{"compound": "GeTe (germanium telluride)", "system": "(100) film, roughly 12 Å in thickness, outermost Ge sites occupied by Cd", "method": "r2SCAN+rVV10", "work function Φ [eV]": 4.63}
{"compound": "gray antimony (Sb)", "system": "(0001) facet, 14.7 Å thick layer", "expt.": "Sb (rhombohedral, R-3m): work function 4.6 eV", "method": "LDA", "work function Φ [eV]": 4.53}
{"compound": "NbW(010)", "space_group": "#67", "system": "4.6 Å thick layer", "method": "PBE", "work function Φ [eV]": 4.51}
{"compound": "Th2S3-type titanium(III) oxide(100)", "system": "7.8 Å thick layer", "expt.": "Ti2O3 (R-3c): work function 3.9 eV (single crystal, (10-12) face, UHV cleaved)", "method": "PBEsol", "work function Φ [eV]": 4.51}
{"compound": "Ca2P(11-20)", "space_group": "#166", "system": "10.4 Å thick layer", "method": "PBE", "work function Φ [eV]": 2.96}
{"compound": "ordered HfTa0.5Nb0.5C2(010)", "space_group": "#12", "system": "8.1 Å thick layer", "method": "AM05", "work function Φ [eV]": 3.40}
{"compound": "TiSi2", "system": "(001) film, about 11 Å thick, with Hf for the outermost Ti", "method": "RPBE", "work function Φ [eV]": 3.37}
{"compound": "AgAu(101)", "space_group": "#123", "system": "7.0 Å thick layer", "method": "PBE", "work function Φ [eV]": 4.89}
{"compound": "ordered WGe0.5Si1.5(010)", "space_group": "#38", "system": "9.1 Å thick layer", "method": "PBEsol", "work function Φ [eV]": 4.46}
{"compound": "Ni3Fe", "space_group": "Pmmn", "system": "(100) surface, 8.1 Å film", "method": "PBE", "work function Φ [eV]": 5.02}
{"compound": "HfZrSi2", "system": "(100) film, about 11 Å thick (on the ordered crystal's own axes), with Sc for the outermost Zr", "method": "PBE", "work function Φ [eV]": 3.55}
{"compound": "FeSe (iron selenide)", "system": "sheet", "method": "PBE", "work function Φ [eV]": 4.40}
{"compound": "Ti2CTe2", "space_group": "#139", "system": "sheet, layer count 2", "method": "rev-vdW-DF2", "work function Φ [eV]": 4.73}
{"compound": "PdNiSi2(100)", "space_group": "#31", "system": "5.1 Å thick layer", "method": "PBE", "work function Φ [eV]": 4.50}
{"compound": "L12 AgPt3(111)", "space_group": "#221", "system": "4.5 Å thick layer", "method": "RPBE", "work function Φ [eV]": 5.10}
{"compound": "Sn3H", "system": "sheet", "method": "PBE", "work function Φ [eV]": 4.53}